Formula; Space group; Method; Result
Al4GaB3As8; Cm; r²SCAN; "density 4.343 g/cm³; mean distance to the nearest neighbour 2.223 Å; lattice constant a 13.23 Å; lattice constant b 7.583 Å; lattice constant c 6.535 Å; β of the conventional cell 109.2 °"
AlAu3Mn2; P4mm; LDA; net magnetic moment 1.3 μB per atom